First-principles data

At the DFT-r2SCAN level, Ge₄Ir₅RuTa₂ (I4/mmm) (biaxial ε_∥ = +0.8%, (001) plane) shows an a-axis length of 4.143 Å, a cell length c of 20.62 Å, a mass per unit volume of 16.08 g/cm^3, an average nearest-neighbor distance of 2.633 Å, a shortest Ir–neighbor distance in the first coordination shell of 2.573 Å and a largest Ir–ligand distance in the first coordination shell of 3.142 Å.
According to LDA+SOC, F₃In (Pm3̄m) (lattice parameters set to ScF₃ values) has a calculated direct gap E_g,dir of 5.037 eV. In experiments on unstrained F3In (R-3c), the band gap is 8.2 eV.
At the DFT-PBEsol level, FeCoPtNi (P2/m) (+1% biaxial strain in the (100) plane) shows a largest Co–ligand distance in the first coordination shell of 2.660 Å and a strain perpendicular to the (100) plane of -0.642 %.
According to CHGNet 0.3.0 (machine-learned potential), rock-salt SeSn (Fm3̄m) (biaxial ε_∥ = +1.5%, (111) plane) has a strain energy of 0.314 meV/atom and a mean biaxial stress (tension positive) of 0.102 GPa.
At the DFT-HSE06 level, Ti12CO3N2 (Cmm2) (at 2.5 GPa) shows a V/N of 12.0 Å^3/atom.
At the AM05 level, GaNaTe₂ (P4̄m2) (biaxial ε_∥ = -1%, (001) plane) shows a calculated energy gap of 0.33 eV.
At the r2SCAN+D3(BJ)-ATM level, HfN₂Zn (P3m1) shows a V/N of 12.0 Å^3/atom.
At the PET-OMat-S (machine-learned potential) level, Be₃MgS₃Se (Pmm2) shows a ΔH_f of -1.04 eV/atom.
At the DFT-r2SCAN level, Ag2CuIn2 (C2/m) (+1.5% biaxial strain in the (010) plane) shows an electronic DOS in a window of about ±0.2 eV centered on the Fermi energy of 0.285 states/eV per atom, a strain energy of 2.914 meV/atom and a mean biaxial stress (tension positive) of 1.651 GPa.
At the PBEsol+DMFT level, Ti2ZrMoSe8 (C2/m) (+3% biaxial strain in the (100) plane) shows a calculated energy gap of 0.00 eV.
According to HSE06+D3, C₄H₈N₂O₂Se (P1̄) (under uniaxial strain of +3% in the [010] direction, other dimensions fixed) (remark: doubtful: the differences between the cells may be largely numerical noise or rounding) has a strain energy of -0.076 meV/atom.
At the MACE-MPA-0 (machine-learned potential) level, CrIr₃Mn₂ (Amm2) shows a ΔH_f of -0.20 eV/atom.
According to MACE-MPA-0 (machine-learned potential), Ag₂Al₅Ti (I4/mmm) (remark: without LO-TO splitting) has a highest-frequency Γ mode without LO–TO splitting of 299 cm^-1.
According to rev-vdW-DF2, AgH₄NO₄W (I4̄) has a V/N of 13.4 Å^3/atom.
At the DFT-r2SCAN level, CuZn₇ (Fm3̄m) shows a calculated energy gap of 0.00 eV.
According to PET-OMAD-S (machine-learned potential), Cd₄HgS₄Te (Imm2) has a V/N of 26.6 Å^3/atom.